Calculated properties

Q: What does r2SCAN+SOC give for a neutral Nb-on-Ti antisite (Nb<sub>Ti</sub>) in TiNb<sub>2</sub>Ru<sub>4</sub>Al (space group R-3m) (32 atoms per supercell, pure elements as reference) (remark: doubtful: it includes the strain energy of another functional's geometry)?
A: The defect formation energy is 1.39 eV.

Q: What does optB88-vdW give for a neutral vacant S site (Va<sub>S</sub>) (site 2 of 5) in ordered Cd<sub>0.2</sub>Zn<sub>0.8</sub>S (space group Cm) (30 atoms per supercell, pure elements as reference) (remark: doubtful: it includes the strain energy of another functional's geometry)?
A: The defect formation energy is 3.10 eV.

Q: What does HSE06 give for a neutral O interstitial in Na3POS3 (space group Cmc21) (32-atom cell, from the pure elements)?
A: The defect formation energy is -0.91 eV.

Task: estimate the LDA result for a neutral vacant Se site (Va<sub>Se</sub>) (site 3 of 5) in ZrPt<sub>3</sub>Se<sub>5</sub>Te<sub>3</sub> (space group P3m1) (36 atoms per supercell, pure elements as reference) (remark: doubtful: it includes the strain energy of another functional's geometry).
Answer: defect formation energy 2.10 eV

Q: What does BLYP give for a neutral La interstitial in MgLaSb2 (space group P4/nmm) (64-atom cell, from the pure elements) (remark: doubtful: it includes the strain energy of another functional's geometry)?
A: The defect formation energy is 3.26 eV.

Q: What does r2SCAN give for a neutral Cu interstitial in GaAl3B2P6 (space group C2) (36-atom cell, from the pure elements) (remark: doubtful)?
A: The defect formation energy is 2.22 eV.

Q: What does HSE06 give for a neutral Fe-on-Ni antisite (next to 4 B, 1 Fe and 10 Ni) in FeNi3B2 (space group C2) (36-atom cell, from the pure elements) (remark: doubtful: it includes the strain energy of another functional's geometry)?
A: The defect formation energy is 0.34 eV.

Q: What does AM05 give for a neutral Al-on-Ga antisite (Al<sub>Ga</sub>) in GaAl<sub>5</sub>N<sub>6</sub> (space group P3m1) (48 atoms per supercell, pure elements as reference) (remark: doubtful: it includes the strain energy of another functional's geometry)?
A: The defect formation energy is -1.72 eV.

Task: estimate the LDA result for a neutral vacant P site (Va<sub>P</sub>) (site 1 of 4) in Ga<sub>3</sub>Al<sub>3</sub>P<sub>4</sub>As<sub>2</sub> (space group P3m1) (48 atoms per supercell, pure elements as reference) (remark: doubtful: it includes the strain energy of another functional's geometry).
Answer: defect formation energy 3.34 eV

Task: estimate the BEEF-vdW result for neutral interstitial Xe (Xe<sub>i</sub>) in CsAgSnCl<sub>6</sub> (space group P312) (27 atoms per supercell, pure elements as reference) (remark: doubtful: it includes the strain energy of another functional's geometry).
Answer: defect formation energy 0.35 eV

Task: estimate the LDA result for a neutral N interstitial in MgRuAs (space group Pnma) (24-atom cell, from the pure elements) (remark: doubtful: it includes the strain energy of another functional's geometry).
Answer: defect formation energy 0.35 eV

Task: estimate the AM05 result for a neutral Ni-on-Al antisite (site 4 of 7) in Rh3CoNi3Al7 (space group P1) (28-atom cell, from the pure elements) (remark: doubtful: it includes the strain energy of another functional's geometry).
Answer: defect formation energy 1.46 eV

Q: What does PBEsol give for a neutral La vacancy (site 2 of 2) in La3Rh9B2Ge (space group P-3m1) (30-atom cell, from the pure elements)?
A: The defect formation energy is 6.86 eV.

Task: estimate the mBEEF result for a neutral vacant C site (Va<sub>C</sub>) (3-fold site) in lead(II) squarate (space group I4<sub>1</sub>/amd) (36 atoms per supercell, pure elements as reference) (remark: doubtful: it includes the strain energy of another functional's geometry).
Answer: defect formation energy 1.75 eV

Task: estimate the HSE06+D3(BJ) result for a neutral vacant Hf site (Va<sub>Hf</sub>) (site 3 of 4) in Hf<sub>4</sub>VS<sub>9</sub>Te (space group P3m1) (45 atoms per supercell, pure elements as reference) (remark: doubtful: it includes the strain energy of another functional's geometry).
Answer: defect formation energy 7.94 eV

Q: What does r2SCAN+D3(BJ)-ATM+SOC give for a neutral Y-on-La antisite (Y<sub>La</sub>) (site 1 of 3) in La<sub>5</sub>Y<sub>3</sub>S<sub>8</sub> (space group R-3m) (32 atoms per supercell, pure elements as reference) (remark: doubtful: it includes the strain energy of another functional's geometry)?
A: The defect formation energy is 0.19 eV.